We ran r2SCAN on Hg4Te3Se (No. 215) (temperature: 300) and found that its thermopower of the undoped material at room temperature agreed on by both scattering models is -44 μV K⁻¹. We ran r2SCAN on Bi2Sb2Te3 (No. 166) (temperature: 300) and found that its thermopower of the undoped material at room temperature agreed on by both scattering models is 2 μV K⁻¹. When HoAlSiO (No. 129) (temperature: 300) is calculated with PBEsol, the thermopower of the undoped material at room temperature agreed on by both scattering models is 0 μV K⁻¹. We ran r2SCAN on NaLiZn2Bi2 (P-3m1) (temperature: 300) and found that its thermopower of the undoped material at room temperature agreed on by both scattering models is 0 μV K⁻¹. We ran PBEsol on TbAlGeTe (No. 156) (temperature: 300) and found that its thermopower of the undoped material at room temperature agreed on by both scattering models is 0 μV K⁻¹.